Relaxed structures from a DFT study of Sn on Si's site at the C core of the 90° Shockley partial in SiC (F-43m)

They can include metastable forms and reference structures, such as a clean host or a free molecule. Learned potentials proposed many of the starting structures, and made any amorphous part.

The defect in the dipole's cell (C288Si287Sn), relaxed in r2SCAN:
576
Lattice="15.0888 -15.1411 0.0158 16.9147 15.1411 -0.0209 0 0 12.3218" pbc="T T T"
Si 17.461 -12.284 0.011
C 12.06 -10.413 0.011
Si 13.841 -9.776 0.01
C 8.443 -7.878 0.015
C 13.826 -7.881 0.007
Si 15.61 -7.253 0.006
C 15.646 -5.363 0.005
C 20.929 -5.383 0.006
Si 22.702 -4.789 0.022
Si 6.599 -4.687 0.013
Si 17.434 -4.734 0.003
C 22.755 -2.903 0.024
C 27.851 -2.923 0.011
C 6.524 -2.798 0.007
C 17.538 -2.845 0
Si 2.874 -2.192 0.012
Si 14.032 -2.198 0.003
C 2.616 -0.306 0.032
C 14.288 -0.315 0.004
Si 0.813 0.322 0.005
Si 6.05 0.363 0.017
C 16.261 2.211 0.003
C 27.309 2.154 0.026
Si 18.056 2.843 0.003
Si 29.066 2.83 0.003
Si 12.82 2.897 0
C 18.148 4.735 0.002
C 23.55 4.683 0.024
C 12.866 4.763 0.005
Si 25.353 5.333 0.004
Si 14.628 5.377 0.003
Si 19.947 5.358 0.005
C 9.341 7.24 -0.003
C 14.636 7.254 0.006
C 19.964 7.258 0.003
Si 11.105 7.848 0.019
Si 16.4 7.888 0
Si 21.75 7.907 0.014
C 11.084 9.71 0.047
C 16.364 9.775 -0.004
C 21.726 9.804 0.001
Si 12.83 10.35 0.007
Si 18.127 10.411 -0.007
C 18.031 12.3 -0.014
Si 14.476 12.904 -0.015
Si 10.911 0.501 0.138
Si 23.558 2.749 0.115
Si 24.528 -2.338 0.179
C 25.066 -0.522 0.628
Si 8.811 0.506 1.166
C 26.6 -0.503 1.324
C 9.409 -2.73 1.449
C 14.742 -10.405 1.549
C 20.032 -10.367 1.53
Si 16.509 -9.77 1.548
C 11.131 -7.885 1.546
C 16.493 -7.884 1.545
C 21.777 -7.883 1.537
Si 12.931 -7.253 1.548
Si 18.263 -7.251 1.544
Si 23.547 -7.297 1.55
C 12.967 -5.351 1.547
C 18.294 -5.369 1.543
C 7.549 -5.294 1.547
Si 20.068 -4.755 1.545
Si 9.367 -4.659 1.508
Si 14.773 -4.729 1.546
C 20.15 -2.87 1.539
C 14.879 -2.837 1.547
Si 11.336 -2.151 1.527
Si 16.696 -2.205 1.539
C 22.173 -0.383 1.487
C 16.933 -0.318 1.526
Si 18.758 0.311 1.498
Si 30.182 0.311 1.514
C 3.262 2.23 1.533
C 13.64 2.219 1.542
C 18.954 2.2 1.528
C 8.446 2.319 1.466
Si 15.415 2.85 1.543
Si 20.79 2.806 1.533
Si 4.983 2.905 1.516
Si 10.197 2.946 1.524
C 15.492 4.737 1.543
C 20.844 4.711 1.542
C 26.246 4.665 1.538
C 10.219 4.794 1.538
Si 6.697 5.401 1.507
Si 11.988 5.379 1.544
Si 17.271 5.37 1.541
C 17.288 7.261 1.541
C 22.665 7.257 1.549
Si 13.748 7.871 1.547
Si 19.068 7.894 1.541
C 13.716 9.746 1.549
C 19.039 9.79 1.537
Si 15.464 10.394 1.537
Si 20.818 10.439 1.538
C 15.374 12.279 1.525
Si 17.111 12.931 1.525
C 16.892 14.821 1.52
C 13.069 -12.935 1.553
Si 14.824 -12.294 1.554
Si 11.135 -9.804 1.551
Si 7.544 -7.228 1.558
C 23.544 -5.449 1.558
Si 25.296 -4.848 1.627
C 3.823 -2.807 1.557
Si 21.925 -2.274 1.553
Si 26.972 -2.339 1.559
Si 5.609 -2.14 1.569
C 5.336 -0.254 1.613
C 11.753 -0.299 1.589
Si 3.481 0.345 1.564
Si 13.496 0.328 1.559
Si 26.28 2.724 1.558
Si 22.652 5.332 1.566
C 11.99 7.24 1.556
C 25.27 -3.008 1.72
C 24.387 2.099 1.687
Si 23.923 0.223 1.877
C 9.089 -0.276 2.893
Si 8.599 -2.102 3.021
C 29.284 -0.338 3.012
Si 21.34 0.267 3.017
Si 27.41 0.261 2.965
Si 7.577 2.948 3.014
C 7.58 4.801 3.042
C 15.723 -12.925 3.091
Si 17.469 -12.285 3.093
C 12.054 -10.422 3.089
C 17.398 -10.401 3.087
Si 13.837 -9.781 3.087
Si 19.151 -9.76 3.081
C 8.442 -7.882 3.095
C 13.825 -7.886 3.086
C 19.133 -7.888 3.082
Si 15.61 -7.256 3.085
Si 20.896 -7.275 3.08
Si 10.237 -7.23 3.083
C 15.647 -5.366 3.084
C 20.905 -5.418 3.084
C 10.257 -5.301 3.071
Si 22.671 -4.85 3.091
Si 12.081 -4.703 3.086
Si 17.433 -4.735 3.083
Si 6.651 -4.634 3.093
C 22.677 -3.024 3.088
C 27.854 -2.909 3.105
C 12.164 -2.805 3.096
C 17.535 -2.848 3.08
C 6.645 -2.666 3.091
Si 2.866 -2.193 3.089
Si 14.023 -2.191 3.09
Si 19.326 -2.224 3.077
C 2.625 -0.304 3.088
C 14.293 -0.308 3.111
C 19.545 -0.336 3.055
Si 0.826 0.324 3.072
Si 10.86 0.347 3.091
Si 16.101 0.323 3.085
C 11.01 2.237 3.059
C 16.279 2.212 3.077
C 21.654 2.157 3.097
C 27.253 2.161 3.067
C 5.822 2.353 3.068
Si 18.081 2.841 3.073
Si 29.041 2.819 3.062
Si 12.783 2.854 3.076
C 12.844 4.734 3.083
C 18.156 4.736 3.077
C 23.545 4.683 3.128
Si 25.353 5.328 3.086
Si 9.342 5.398 3.073
Si 14.616 5.363 3.082
Si 19.954 5.36 3.081
C 9.339 7.25 3.082
C 14.628 7.244 3.085
C 19.975 7.267 3.079
Si 11.109 7.841 3.102
Si 16.394 7.883 3.081
Si 21.769 7.909 3.084
C 11.095 9.691 3.129
C 16.36 9.77 3.077
C 21.76 9.833 3.075
Si 12.83 10.353 3.096
Si 18.123 10.409 3.074
C 18.026 12.297 3.065
Si 14.469 12.915 3.057
Si 6.013 0.503 3.215
Si 23.534 2.756 3.194
Si 24.36 -2.357 3.267
C 23.845 -0.523 3.731
Si 8.105 0.512 4.251
C 22.304 -0.506 4.403
C 26.739 -0.385 4.546
C 8.436 2.321 4.549
C 13.048 -12.939 4.621
Si 14.815 -12.3 4.627
C 14.738 -10.409 4.629
C 20.03 -10.363 4.63
Si 11.152 -9.78 4.629
Si 16.506 -9.774 4.627
C 11.141 -7.872 4.623
C 16.49 -7.887 4.626
C 21.779 -7.882 4.62
Si 18.26 -7.255 4.622
Si 23.548 -7.287 4.637
Si 7.543 -7.229 4.636
Si 12.937 -7.248 4.625
C 12.973 -5.351 4.622
C 18.288 -5.376 4.623
C 23.546 -5.433 4.644
C 7.548 -5.298 4.632
Si 20.062 -4.769 4.622
Si 9.364 -4.661 4.622
Si 14.776 -4.73 4.624
C 20.136 -2.895 4.62
C 3.805 -2.826 4.622
C 14.885 -2.841 4.623
C 9.401 -2.733 4.619
Si 21.908 -2.333 4.61
Si 26.963 -2.278 4.632
Si 16.698 -2.205 4.621
Si 5.574 -2.141 4.628
C 16.936 -0.319 4.62
Si 3.419 0.337 4.647
Si 13.431 0.339 4.646
Si 18.739 0.314 4.602
Si 30.158 0.309 4.571
C 3.256 2.23 4.623
C 13.628 2.221 4.619
C 18.941 2.205 4.616
Si 15.412 2.847 4.614
Si 20.769 2.82 4.62
Si 26.345 2.805 4.634
Si 4.979 2.91 4.62
Si 10.191 2.901 4.598
C 15.489 4.735 4.62
C 20.837 4.722 4.625
C 26.281 4.712 4.621
C 10.214 4.766 4.609
Si 22.645 5.344 4.647
Si 6.699 5.399 4.593
Si 11.983 5.368 4.626
Si 17.271 5.367 4.617
C 11.988 7.232 4.639
C 17.287 7.257 4.619
C 22.662 7.264 4.629
Si 13.748 7.865 4.627
Si 19.067 7.889 4.619
C 13.718 9.738 4.629
C 19.035 9.783 4.613
Si 15.463 10.396 4.616
Si 20.812 10.429 4.611
C 15.372 12.285 4.603
Si 17.111 12.932 4.603
C 16.892 14.825 4.584
Si 25.304 -4.836 4.681
C 25.284 -2.988 4.735
Si 11.294 -2.153 4.65
C 5.163 -0.28 4.682
C 11.571 -0.269 4.694
C 24.561 2.139 4.723
Si 24.992 0.25 4.946
C 7.825 -0.282 5.96
Si 21.51 0.257 6.048
Si 8.319 -2.134 6.093
C 19.63 -0.34 6.103
C 29.365 -0.341 6.126
Si 16.084 0.322 6.149
Si 27.572 0.261 6.08
C 21.684 2.157 6.139
C 5.874 2.257 6.145
Si 18.057 2.843 6.146
Si 29.055 2.83 6.15
Si 7.587 2.935 6.102
C 7.579 4.79 6.128
Si 9.344 5.386 6.148
C 18.031 12.3 6.146
Si 14.473 12.906 6.144
C 15.712 -12.926 6.171
Si 17.46 -12.284 6.173
C 12.058 -10.413 6.17
C 17.396 -10.397 6.168
Si 13.839 -9.777 6.17
Si 19.149 -9.743 6.163
C 8.443 -7.877 6.177
C 13.826 -7.882 6.167
C 19.138 -7.87 6.163
Si 15.61 -7.254 6.166
Si 20.907 -7.257 6.161
Si 10.242 -7.238 6.164
C 15.646 -5.363 6.166
C 20.929 -5.384 6.166
C 10.272 -5.325 6.151
Si 22.702 -4.792 6.182
Si 6.599 -4.687 6.17
Si 12.091 -4.714 6.162
Si 17.433 -4.735 6.164
C 22.756 -2.907 6.183
C 27.848 -2.921 6.168
C 6.524 -2.798 6.166
C 12.194 -2.823 6.16
C 17.538 -2.846 6.161
Si 2.874 -2.192 6.172
Si 14.031 -2.198 6.162
Si 19.337 -2.223 6.153
C 2.615 -0.306 6.193
C 14.288 -0.315 6.162
Si 0.812 0.323 6.166
Si 6.05 0.363 6.177
C 16.261 2.211 6.153
C 27.288 2.157 6.156
C 11.067 2.346 6.153
Si 23.552 2.75 6.199
Si 12.82 2.897 6.16
C 18.148 4.735 6.159
C 23.548 4.686 6.189
C 12.866 4.763 6.166
Si 25.352 5.334 6.165
Si 14.628 5.377 6.163
Si 19.946 5.359 6.162
C 9.341 7.24 6.158
C 14.636 7.254 6.167
C 19.964 7.258 6.161
Si 11.105 7.848 6.181
Si 16.4 7.888 6.16
Si 21.75 7.907 6.159
C 11.083 9.71 6.208
C 16.364 9.775 6.157
C 21.727 9.803 6.152
Si 12.829 10.351 6.167
Si 18.127 10.411 6.154
Si 24.532 -2.346 6.325
Si 10.911 0.501 6.298
C 25.067 -0.538 6.744
Si 8.812 0.506 7.327
C 26.594 -0.503 7.473
C 9.411 -2.727 7.609
C 22.174 -0.386 7.649
C 8.447 2.319 7.627
C 13.056 -12.936 7.708
Si 14.817 -12.295 7.712
C 14.74 -10.406 7.709
C 20.031 -10.367 7.691
Si 11.133 -9.803 7.712
Si 16.508 -9.771 7.708
C 11.133 -7.883 7.708
C 16.493 -7.885 7.706
C 21.777 -7.883 7.698
Si 12.932 -7.253 7.708
Si 18.263 -7.252 7.704
Si 23.547 -7.296 7.711
Si 7.546 -7.214 7.717
C 12.968 -5.351 7.708
C 18.293 -5.37 7.704
C 23.544 -5.449 7.72
C 7.551 -5.285 7.707
Si 20.069 -4.756 7.705
Si 9.37 -4.654 7.668
Si 14.772 -4.73 7.707
C 20.151 -2.873 7.7
C 3.824 -2.808 7.716
C 14.877 -2.837 7.708
Si 21.928 -2.278 7.712
Si 26.969 -2.336 7.716
Si 16.692 -2.207 7.699
Si 5.609 -2.14 7.729
Si 11.337 -2.149 7.687
C 11.753 -0.298 7.749
C 16.924 -0.32 7.685
Si 3.481 0.345 7.725
Si 13.496 0.328 7.719
Si 18.744 0.307 7.655
Si 30.175 0.311 7.673
C 24.466 2.035 7.684
C 3.262 2.23 7.694
C 13.641 2.219 7.701
C 18.92 2.198 7.674
Si 26.289 2.717 7.693
Si 15.416 2.849 7.699
Si 20.74 2.802 7.674
Si 4.983 2.904 7.677
Si 10.198 2.946 7.685
C 15.493 4.736 7.702
C 20.843 4.713 7.701
C 26.245 4.668 7.7
C 10.219 4.795 7.699
Si 6.697 5.401 7.668
Si 11.989 5.379 7.705
Si 17.272 5.369 7.7
Si 22.645 5.378 7.71
C 11.99 7.241 7.718
C 17.29 7.26 7.701
C 22.659 7.288 7.696
Si 13.748 7.871 7.708
Si 19.07 7.894 7.7
C 13.715 9.747 7.71
C 19.04 9.79 7.696
Si 15.463 10.394 7.698
Si 20.819 10.438 7.694
C 15.372 12.28 7.685
Si 17.11 12.931 7.685
C 16.888 14.822 7.68
Si 25.294 -4.845 7.788
C 5.336 -0.254 7.774
C 25.267 -3.004 7.878
Si 23.94 0.203 7.997
C 9.09 -0.274 9.054
Si 27.402 0.259 9.129
C 15.718 -12.926 9.25
C 12.053 -10.423 9.25
C 17.397 -10.402 9.248
Si 13.836 -9.783 9.248
Si 19.151 -9.76 9.242
C 13.825 -7.887 9.247
C 19.133 -7.888 9.243
Si 15.609 -7.257 9.246
Si 20.897 -7.275 9.241
Si 10.246 -7.213 9.244
C 15.645 -5.368 9.245
C 20.906 -5.417 9.246
C 10.263 -5.29 9.231
Si 12.085 -4.698 9.247
Si 17.43 -4.739 9.244
C 17.529 -2.854 9.24
Si 2.866 -2.194 9.25
Si 19.316 -2.235 9.237
Si 8.6 -2.1 9.182
C 19.519 -0.356 9.214
C 2.624 -0.305 9.248
C 29.28 -0.338 9.173
Si 21.3 0.237 9.172
Si 0.824 0.324 9.232
Si 16.096 0.322 9.246
C 21.454 2.102 9.248
C 11.012 2.237 9.22
C 16.272 2.21 9.239
C 27.245 2.159 9.229
C 5.822 2.353 9.229
Si 18.068 2.84 9.233
Si 29.036 2.817 9.222
Si 7.577 2.948 9.175
Si 12.786 2.854 9.237
C 12.845 4.734 9.244
C 18.155 4.735 9.238
C 7.58 4.802 9.203
Si 9.342 5.398 9.234
Si 14.617 5.362 9.243
Si 19.953 5.361 9.241
Si 25.369 5.375 9.244
C 14.629 7.243 9.246
C 9.339 7.251 9.243
C 19.976 7.269 9.24
Si 16.396 7.882 9.241
Si 21.768 7.922 9.245
C 16.36 9.77 9.238
C 21.76 9.841 9.236
Si 18.124 10.408 9.234
C 18.026 12.297 9.226
Si 14.467 12.915 9.218
Si 17.467 -12.285 9.253
C 8.458 -7.849 9.256
Si 22.672 -4.847 9.253
Si 6.652 -4.628 9.254
C 22.681 -3.02 9.25
C 27.852 -2.908 9.264
C 12.166 -2.802 9.257
C 6.646 -2.663 9.253
Si 14.023 -2.19 9.251
C 14.291 -0.308 9.272
Si 10.862 0.347 9.252
C 23.548 4.883 9.28
Si 11.108 7.844 9.264
C 11.093 9.695 9.292
Si 12.829 10.354 9.256
Si 24.363 -2.35 9.429
Si 6.013 0.503 9.376
Sn 23.505 2.754 9.402
C 23.854 -0.503 9.896
Si 8.105 0.512 10.412
C 22.304 -0.498 10.558
C 26.748 -0.393 10.72
Si 30.157 0.308 10.732
C 8.437 2.322 10.71
C 16.892 14.824 10.745
C 13.045 -12.939 10.784
Si 14.813 -12.3 10.789
C 14.737 -10.409 10.79
C 20.03 -10.363 10.791
Si 11.153 -9.779 10.79
Si 16.506 -9.774 10.788
C 11.143 -7.87 10.784
C 16.49 -7.887 10.787
C 21.779 -7.881 10.782
Si 18.26 -7.255 10.783
Si 23.548 -7.285 10.798
Si 7.545 -7.216 10.799
Si 12.938 -7.247 10.786
C 12.973 -5.351 10.783
C 18.288 -5.377 10.784
C 23.546 -5.431 10.806
C 7.55 -5.289 10.795
Si 20.062 -4.768 10.784
Si 25.303 -4.83 10.845
Si 9.367 -4.656 10.784
Si 14.776 -4.73 10.785
C 20.137 -2.894 10.781
C 3.806 -2.826 10.785
C 14.883 -2.842 10.785
C 9.403 -2.73 10.78
Si 21.91 -2.328 10.772
Si 26.968 -2.281 10.797
Si 11.295 -2.152 10.812
Si 16.695 -2.207 10.782
Si 5.575 -2.141 10.79
C 5.163 -0.28 10.843
C 16.929 -0.322 10.783
Si 3.419 0.337 10.807
Si 13.432 0.339 10.809
Si 18.728 0.31 10.765
C 3.255 2.23 10.783
C 13.629 2.221 10.782
C 18.907 2.203 10.792
Si 15.414 2.846 10.779
Si 20.717 2.815 10.796
Si 26.382 2.8 10.831
Si 4.979 2.91 10.781
Si 10.192 2.901 10.759
C 15.49 4.734 10.782
C 20.837 4.722 10.786
C 26.28 4.711 10.781
C 10.215 4.766 10.769
Si 6.699 5.4 10.754
Si 11.983 5.368 10.787
Si 17.272 5.365 10.78
Si 22.639 5.392 10.82
C 11.988 7.233 10.799
C 17.288 7.256 10.781
C 22.655 7.296 10.804
Si 13.748 7.865 10.788
Si 19.069 7.889 10.781
C 13.718 9.739 10.789
C 19.036 9.783 10.775
Si 15.463 10.395 10.777
Si 20.813 10.429 10.776
C 15.372 12.284 10.764
Si 17.111 12.932 10.763
C 25.282 -2.977 10.903
C 11.572 -0.268 10.855
C 24.667 2.083 11.076
Si 25.013 0.222 11.152
C 7.824 -0.282 12.121
Si 21.511 0.259 12.207
C 15.713 -12.926 12.332
C 17.396 -10.397 12.329
Si 19.149 -9.743 12.324
C 19.138 -7.87 12.324
Si 20.908 -7.256 12.323
Si 10.242 -7.238 12.325
C 10.272 -5.325 12.311
Si 12.091 -4.714 12.323
C 12.194 -2.823 12.322
Si 19.337 -2.222 12.313
Si 8.319 -2.134 12.254
C 19.631 -0.339 12.261
C 29.372 -0.344 12.291
Si 16.085 0.322 12.315
Si 27.583 0.258 12.252
C 21.688 2.159 12.294
C 5.874 2.258 12.305
C 11.067 2.346 12.314
Si 7.587 2.935 12.263
C 7.579 4.79 12.289
Si 9.344 5.386 12.308
